InFeB2O6 (space group R-3)
functional: r2SCAN+rVV10
remark: not the ground state
calculated band gap: 1.70 eV

Cu2Al2SeS3 (space group C2)
functional: MACE-MPA-0 (machine-learned potential)
shear modulus (Hill average): 29.49 GPa
Young's modulus (Hill average): 78.09 GPa
Poisson's ratio (Hill average): 0.324
longitudinal speed of sound in a polycrystal: 5.486 km/s
transverse speed of sound in a polycrystal: 2.798 km/s
elastic Debye temperature: 346.0 K

Mg₇S₂Se₃Te₂ (space group R3m, no. 160), +2% (0001) biaxial strain
functional: HSE06
calculated band gap: 2.33 eV

SrAg₂PbCl₆ (space group R3̄, no. 148), at 3 gigapascals
functional: HSE06
calculated band gap: 4.39 eV

RbLi₂BiBr₃Cl₃ (space group P1, no. 1), -0.5% (100) biaxial strain
functional: r2SCAN
lattice constant a: 6.816 Å
lattice constant b: 6.774 Å
lattice constant c: 8.887 Å
density: 3.382 g/cm³
mean distance to the nearest neighbour: 2.682 Å
shortest distance from Rb to its first shell of neighbours: 3.245 Å

SnCd₄Se₂Te₃ (space group R3m, no. 160)
functional: PET-OMAD-S (machine-learned potential)
remark: without LO-TO splitting
highest zone-center phonon: 146 cm⁻¹

Cd₃In₃P₃Se₂S (space group Cm, no. 8), at 1.5 gigapascals
functional: HSE06
longest distance from Cd to its first shell of neighbours: 2.649 Å
change in volume: -2.317 %

InB4P3As2 (space group R3m), at 1.5 GPa
functional: PBEsol
remark: without LO-TO splitting
highest zone-center phonon: 774 cm⁻¹

Li2AgIrCl6 (space group P-3m1)
functional: LDA
remark: doubtful: it includes the strain energy of another functional's geometry
formation energy: -1.03 eV per atom

rock-salt TaC (space group Fm-3m), -0.5% biaxial strain in the (110) plane
functional: PBEsol
lowest optical phonon at the zone centre (negative if imaginary): 563.4 cm⁻¹

MgZn2Al3 (space group Cmmm), on the lattice of MgZn2Ga3
functional: PET-OMat-S (machine-learned potential)
lowest optical phonon at the zone centre (negative if imaginary): 82.40 cm⁻¹

RbKNaP (space group P63mc)
functional: PBEsol
remark: without LO-TO splitting
highest zone-center phonon: 175 cm⁻¹

HfRu₂In (space group P4/mmm, no. 123)
functional: PET-OMat-S (machine-learned potential)
remark: without LO-TO splitting
highest zone-center phonon: 225 cm⁻¹

HgZn₄S₅ (space group I4̄, no. 82), +0.8% (001) biaxial strain
functional: r2SCAN+SOC
volume: 20.7 Å³ per atom

CsRb₄Cl₅ (space group Immm, no. 71)
functional: HSE12s
bulk modulus: 15 GPa

VRhZn (space group P4/nmm, no. 129), -2% (001) biaxial strain
functional: HSE06
energy relative to the unstrained cell: 10.95 meV/atom
mean in-plane stress, positive in tension: -6.562 GPa